Simulation summary

compound & system & functional & remark & Zr 3d5/2 binding energy (referenced to the vacuum level of the adsorbate-free surface, calibrated to one measured line) [eV] \\
\hline
clean monoclinic ZrO2(-111) slab & surface Zr atom (bonded to 6 O, and to Cl of the adsorbate; 1.3 Å below the adsorbate-free surface's top heavy atom; one of 4 alike) beside reacted GeCl4 (split into Cl3Ge (on O and Zr) and Cl (on Zr)), θ = 0.75 nm⁻² & PBEsol ΔSCF on r2SCAN+rVV10 geometries & its lab check passed, but had no case like this; its calibration, in a metal, may not carry over; other products may be lower; less sure for a transition metal in a compound & 186.47 \\
a-SiO2 (4.1 F/nm²) & Zr atom (bonded to 4 Cl, and to F of the surface) of intact adsorbed ZrCl4, θ = 0.69 nm⁻² & r2SCAN ΔSCF on r2SCAN+rVV10 geometries & its lab check passed, but had no case like this; one small patch, and a learned potential made the glass; the surface is metastable, as it has a lower form; its calibration, in a metal, may not carry over; less sure for a transition metal in a compound & 188.70 \\